Calculated properties

When the (Y_{Hf} + Al_{Hf}) complex in monoclinic hafnia [No. 14] (charge -1, spin 1/2, about C1 symmetry, nucleus: Hf with 7 O at 2.07 to 2.21 Å, 3.17 Å from the atom with the most spin) is calculated with HSE06 (remark: this charge is never the stable one), the site spin magnetisation (Voronoi-cell integration) is -0.005 electrons and the d contribution to the site's PAW-sphere spin magnetisation is -0.004 electrons.
We ran HSE06 ΔSCF on r2SCAN+rVV10 geometries on a Cl atom (bonded to Hf, and to Si of the surface; Cl-Hf 2.69 Å, Cl-surface Si 2.26 Å) of intact adsorbed HfCp2Cl2 on dried a-SiO2 slab with a free OH coverage of 1.4 nm⁻² and strained Si exposed at the surface (coverage 0.69 per nm²) (remark: not checked against measurements; one small patch, and a learned potential made the glass; the surface is metastable, as it has a lower form) and found that its core-level Cl 2p3/2 binding-energy shift (relative to Cl bonded to Hf in gaseous HfCp2Cl2) is 1.44 eV.